compound	space group	theory	enthalpy of formation [eV per atom]
tetragonal NaMgAs	P4/nmm, no. 129	r2SCAN meta-GGA	-0.8
orthorhombic CdGeN<sub>2</sub>	Pmc2<sub>1</sub>, no. 26	r2SCAN meta-GGA	-0.1
RbAlO2	Pbca	r2SCAN meta-GGA	-2.8
cubic Ba<sub>8</sub>MnZr<sub>7</sub>O<sub>24</sub>	Pm-3m, no. 221	r²SCAN0	-3.5
cubic Mg<sub>16</sub>SiC<sub>7</sub>	Fm-3m, no. 225	r²SCANh	0.2
hexagonal Ho<sub>5</sub>Ir<sub>3</sub>	P6<sub>3</sub>/mcm, no. 193	r2SCAN meta-GGA	-0.9
Li16MnFe8B7O32	C2	HSE06 hybrid DFT	-2.1
tetragonal Ba<sub>6</sub>Al<sub>2</sub>O<sub>9</sub>	I4/m, no. 87	r2SCAN meta-GGA	-3.0
Y3GaN	Pm-3m	r²SCAN+rVV10	-1.2
V2Ru3In	P-3m1	r2SCAN meta-GGA	-0.2
triclinic In<sub>7</sub>WSe<sub>20</sub>	P1, no. 1	r²SCAN+rVV10	-0.3
La2Al3	Cmce	r2SCAN meta-GGA	-0.5
cubic FeCo<sub>7</sub>	Fm-3m, no. 225	r²SCAN+rVV10	0.0
SrAl2Si2O8	P-3c1	r2SCAN meta-GGA	-3.3
tetragonal Pt<sub>3</sub>Sb	I4/mmm, no. 139	r2SCAN meta-GGA	-0.2
tetragonal Sr<sub>3</sub>FeTiO<sub>7</sub>	I4mm, no. 107	r²SCAN+U	-2.9
orthorhombic CaGe	Cmcm, no. 63	r²SCAN+rVV10	-0.8
monoclinic InGa<sub>2</sub>Te<sub>3</sub>	C2/m, no. 12	HSE06 hybrid DFT	-0.4
monoclinic BiSc<sub>31</sub>O<sub>32</sub>(O<sub>2</sub>)<sub>16</sub>	Cm, no. 8	r2SCAN meta-GGA	-3.1
monoclinic La<sub>3</sub>Au<sub>7</sub>Ge<sub>4</sub>	C2/m, no. 12	r2SCAN meta-GGA	-0.7
tetragonal Ag<sub>2</sub>MnGeTe<sub>4</sub>	I-42m, no. 121	r2SCAN meta-GGA	-0.2
orthorhombic Tl<sub>2</sub>ErCl<sub>5</sub>	Pnma, no. 62	r²SCAN+rVV10	-2.0
trigonal Sr<sub>5</sub>Nb<sub>4</sub>O<sub>15</sub>	P-3c1, no. 165	HSE06 hybrid DFT	-3.0
rhombohedral Ge<sub>2</sub>TeS	R3m, no. 160	r²SCAN+rVV10	-0.1
Y24Cu7FeO48	P-1	r²SCAN+U	-3.1
tetragonal Ti<sub>7</sub>V<sub>16</sub>WO<sub>32</sub>	I-42m, no. 121	r²SCAN+U	-2.6
InAlN2	Pna21	HSE06 hybrid DFT	-0.7
tetragonal MgAl<sub>2</sub>SiN<sub>4</sub>	I-42m, no. 121	r2SCAN meta-GGA	-1.5
monoclinic Hg<sub>2</sub>InSb<sub>5</sub>	Cm, no. 8	r2SCAN meta-GGA	0.1
monoclinic Sr<sub>3</sub>Zr<sub>4</sub>Ge(AsO<sub>4</sub>)<sub>8</sub>	Cm, no. 8	r²SCANh	-2.3
orthorhombic Ca<sub>3</sub>Pb<sub>2</sub>O<sub>7</sub>	Cmc2<sub>1</sub>, no. 36	r2SCAN meta-GGA	-2.2
arsenopyrite-type RuSbTe	-	r²SCANh	-0.4